DFT results

According to r²SCAN, HfZrBiP (P6_3mc) has a states at Fermi level with spin-orbit coupling of 0.22 per eV per atom.
According to r²SCAN, Ta3Al2N (P4_132) has a reflectance (450 nm) of 47 %, a reflectance (550 nm) of 54 %, a reflectance (633 nm) of 55 % and a reflectance (650 nm) of 55 %.
At the r2SCAN+SOC level, Ga(NO2)(NO3)4 (I-4) shows a valence spin splitting of 0.00 meV and a conduction spin splitting of 0.00 meV.
At the r2SCAN+rVV10 level, K2UOS3 (Immm) shows a mean Bader charge (K) of 0.83 e, a mean Bader charge (U) of 2.45 e, a mean Bader charge (O) of -1.08 e and a mean Bader charge (S) of -1.01 e.
At the r²SCAN level, La2Ru5Ga9 (I4/mmm) shows a reflectance (450 nm) of 45 %, a reflectance (550 nm) of 47 %, a reflectance (633 nm) of 50 % and a reflectance (650 nm) of 50 %.
At the r²SCAN level, BaLaSi2 (Cmcm) shows an electrons per atom (filled shells, Ba 5p) of 5.9, a band centre from the Fermi level (filled shells, Ba 5p) of -14.07 eV, an electrons per atom (filled shells, La 5d) of 2.4, a band centre from the Fermi level (filled shells, La 5d) of -2.10 eV, an electrons per atom (filled shells, La 4f) of 0.1 and a band centre from the Fermi level (filled shells, La 4f) of -1.86 eV.
According to r²SCAN, TbPt4In (F-43m) has a shear modulus of 59.6 GPa, a Young's modulus of 161 GPa, a Poisson ratio of 0.35, a density of 16 g/cm³, a hydrostatic bulk modulus of 179 GPa and a universal anisotropy index of 0.50.
According to r²SCAN, RuCuZnAl (Pmmm) has a mean Bader basin volume (Ru) of 20.5 Å³, a mean Bader basin volume (Cu) of 13.7 Å³, a mean Bader basin volume (Zn) of 11.4 Å³ and a mean Bader basin volume (Al) of 6.2 Å³.
At the r²SCAN level, Cu2HfIn (P6_3/mmc) shows a plasma frequency of 3.79 eV, a rms Fermi velocity of 5.41 ×10⁵ m/s, a resistivity times mean free path of 19.3 ×10⁻¹⁶ Ω m², a lowest plasma frequency of 3.58 eV, a highest plasma frequency of 4.19 eV and a resistivity times mean free path along best axis of 14.8 ×10⁻¹⁶ Ω m².
According to r²SCAN, CaMg2F6 (C2/m) has a volume of 13.1 Å³/atom.
According to r²SCAN, La2AgSi3 (Fmmm) has a nearest neighbours (Si–Si) of 2.37 Å, a nearest neighbours (Ag–Si) of 2.47 Å, a nearest neighbours (La–Si) of 3.21 Å and a nearest neighbours (La–Ag) of 3.30 Å.
According to r2SCAN+rVV10, Na2ScPuSe4 (P2/m) has an electron mass (along b) of 6.3 m_e and an electron mass (at 2° from a) of 26 m_e.